Calculated properties

Zn2NiO3 (space group P-3m1, No. 164)
functional: DFT-LDA
calculated bandgap energy: 0.3 eV

Ni2In-type Mn2Sn (space group P63/mmc)
functional: revPBE
net spin moment: 1.9 μ_B/atom
measured: saturation moment per atom 0.9 μB

TiW3 (space group P2/m, No. 10)
functional: EAM (force field)
volume per atom: 16 Å³ per atom

3R-MoSSe (space group R3m), +1% biaxial strain in the (0001) plane
functional: PBE+D3(BJ)
wavenumber of the lowest-lying optical phonon at the Brillouin zone centre (negative if imaginary): 205.1 cm-1
mean high-frequency relative permittivity: 14.24
direction-averaged n(0): 3.773

AsPSeTe2 (space group R3m, No. 160)
functional: r2SCAN+rVV10
average electron effective mass: 0.11 m_e

AuLi7O4 (space group R-3m, No. 166)
functional: r²SCAN
calculated smallest direct gap: 3.163 eV

CaAuAs (space group P6_3/mmc, No. 194), (10-10) plane strained biaxially by +1%
functional: PET-OMat-S (machine-learned potential)
remark: without LO-TO splitting
top zone-centre optical mode: 199 cm-1

CuFeV2O7 (space group C2), +1.6% biaxial strain in the (010) plane
functional: GGA-PBEsol
largest single-site spin moment (m_max): 3.789 μB
E(ε) − E(0): 2.097 meV/atom
average in-plane stress (tensile positive): 2.098 GPa

NbWO5 (space group I4mm, No. 107), constrained to the TiWO5 lattice
functional: r²SCAN
electronic density of states near the Fermi level (within about 0.2 eV): 0.252 states/eV per atom

In5P4As (space group I-4m2, No. 119)
functional: PBE+D3
remark: doubtful: it includes the strain energy of another functional's geometry
ΔE_f: -0.2 eV atom⁻¹

halite (NaCl), -1% uniaxial deformation along [001]
functional: revPBE
E(ε) − E(0): 0.394 meV/atom
σ_uniaxial (tensile > 0): -0.348 GPa

IrMn (space group P4/mmm, No. 123), +1.5% uniaxial deformation along [110]
functional: LAK
remark: doubtful
largest single-site spin moment (m_max): 3.266 μB

GaAlPSb (space group Pmm2, No. 25)
functional: GGA-PBEsol
remark: doubtful: the gap is so narrow that the bands may be inverted
average electron effective mass: 0.15 m_e

V3Co3C (space group Fd-3m, No. 227)
functional: GGA-PBE
net spin moment: 0.0 μ_B/atom

ZnCdIn4Se8 (space group C2)
functional: r²SCAN
calculated smallest direct gap: 1.435 eV

Zr5CAs4 (space group R-3m, No. 166), P = 6 GPa
functional: GGA-PBEsol
lattice parameter along the a axis: 3.607 Å
lattice parameter c: 46.68 Å
ρ_calc: 7.272 g cm⁻³
⟨d_NN⟩: 2.566 Å
⟨d⟩ from the As site to its 6 NNs: 2.658 Å

LiSn3O4 (space group Cmmm), at 20 GPa
functional: DFT-LDA
remark: doubtful: it relaxed to a cell whose proportions differ from the given one's by over 8%
volume per atom: 11 Å³ per atom

ZrSn2S6 (space group C2/m), -0.75% biaxial strain in the (001) plane
functional: rev-vdW-DF2
m_h* (harmonic average over directions): 0.992 m_e
E(ε) − E(0): 1.255 meV/atom
average in-plane stress (tensile positive): -1.061 GPa

MoReS2Te2 (space group P-6m2)
functional: GGA-PBE
electronic density of states near the Fermi level (within about 0.2 eV): 0.443 states/eV per atom

Fe3Co2Ni (space group P2/m, No. 10), (100) plane strained biaxially by +1%
functional: MACE-MPA-0 (machine-learned potential)
volume per atom: 12 Å³ per atom

2H-Ag, relaxed from hcp
functional: revTPSS
calculated bandgap energy: 0.0 eV
measured: Ag (Fm-3m): band gap 0 eV (a metal, no gap)

Al5As4Sb (space group R3m), +1.6% uniaxial strain along [0001]
functional: PET-OMat-S (machine-learned potential)
E(ε) − E(0): 2.307 meV/atom
σ_uniaxial (tensile > 0): 1.842 GPa

Ga2BiAlO6 (space group Cm, No. 8)
functional: GGA-PBEsol
average electron effective mass: 0.81 m_e

Co3Ni4Cu3 (space group P3m1, No. 156), (0001) plane strained biaxially by +2%
functional: EAM (force field)
E(ε) − E(0): 8.846 meV/atom
average in-plane stress (tensile positive): 5.889 GPa

HfW2NbC4 (space group Pmm2)
functional: GGA-PBEsol
electronic density of states near the Fermi level (within about 0.2 eV): 0.617 states/eV per atom

Al8P7N (space group R3m)
functional: MACE-MPA-0 (machine-learned potential)
elastic tensor component C44: 36.97 GPa
Poisson's ratio ν_H in the Hill approximation: 0.338
calculated Vickers hardness (empirical relation): 5.357 GPa
polycrystalline longitudinal elastic wave velocity v_l: 7.793 km/s
polycrystalline transverse sound velocity: 3.856 km/s
elastic Debye temperature θ_D: 479.3 K

half-Heusler CePdBi
functional: GGA-PBE
largest single-site spin moment (m_max): 0.907 μB

InScNAs (space group P3m1, No. 156)
functional: PBE0
calculated bandgap energy: 1.3 eV

Ga6P5As (space group P3m1), +6.75% shear strain between [0001] and [1-100]
functional: GGA-PBEsol
E(ε) − E(0): 11.88 meV/atom
σ_shear: 2.735 GPa

B1 NaBr
functional: PW91
calculated smallest direct gap: 4.103 eV
measured: band gap 7.5 eV (NaCl structure)

MnCo (space group P-6m2, No. 187), +3% uniaxial deformation along [0001]
functional: TPSS
electronic density of states near the Fermi level (within about 0.2 eV): 1.382 states/eV per atom
⟨v_F⟩: 3.127 10⁵ m/s

FeCoB2 (space group Pmc2_1, No. 26)
functional: MACE-MPA-0 (machine-learned potential)
volume per atom: 8 Å³ per atom